transition-state theory on r2SCAN+rVV10 (no better than guessing on published processes) run on bare Cu(111) vs. methylated a-SiO2 as a SiOCH model (2.8 nm⁻² Si-CH3, 1.4 nm⁻² OH), initial uptake of RuO4 after the inhibitor trichloro(propyl)silane (100 Pa; a layer with a one-molecule gap in each cell wherever it stays), P_prec = 10 Pa (remark: this method missed its lab check on sticking probabilities; first steps on ideal surfaces, not a film's selectivity; one patch of a glass that a learned potential made; the slab may have a lower form; this approach missed its lab check on selectivity; uptake on Cu(111) may be too high; uptake on SiOCH may be too low) finished: log10 of the uptake rate ratio of Cu(111) to SiOCH at 150 °C = 13.2, log10 of the uptake rate ratio of Cu(111) to SiOCH at 250 °C = 11.5